| Compound | System | Functional | Remark | E_b for Fermi level at the host's own trapped hole's level (> 0 is attractive) [eV] |
|---|---|---|---|---|
| m-HfO2 | V(O)-Al(Hf) associate | DFT-HSE06 | the host may rearrange around Al_Hf(+1) | 0.58 |